Compound  Space group  Theory  Reflectance (450 nm) [%]  Reflectance (550 nm) [%]  Reflectance (633 nm) [%]  Reflectance (650 nm) [%]
monoclinic ordered Ba₀.₅Sr₀.₅As₃  Cm  r2SCAN+rVV10  39  40  37  36
orthorhombic Pt1 W1  Amm2  r2SCAN  58  59  58  58
monoclinic Au6 Ga2 Zn1  C2/m  r2SCAN  71  77  80  80
orthorhombic Eu1 Ge1  Cmcm  r2SCAN  41  37  35  35
tetragonal Ni2 Sc2 Sn1  P4/mbm  r2SCAN  54  53  57  58
La4Pd10In21  C2/m  r2SCAN  56  61  62  62
LaFe3Si2  P63/mmc  r2SCAN  48  51  54  54
monoclinic Nb4 Ta5 Ti1  C2/m  r2SCAN  48  43  53  57
monoclinic Mg1 Pd1 Pt4  P2₁/m  r2SCAN  60  67  71  72
tetragonal Ba2 Cu1 Zn7  P4̄m2  r2SCAN  60  65  66  66
orthorhombic Al1 Ca1 Cu4  Cmmm  r2SCAN  54  71  80  81
orthorhombic La1 Se3 Zr1  Cmcm  r2SCAN+rVV10  35  26  21  21
hexagonal B2 Ba1 La1 Pt8  P6/mmm  r2SCAN  51  55  58  58
tetragonal ordered Ni₃Ge₀.₂₅Si₀.₇₅  P4/mmm  r2SCAN  60  69  70  70
BaScZn10  Pmmm  r2SCAN  60  60  60  60
Sc3Au2Al3  P-62m  r2SCAN  54  56  57  57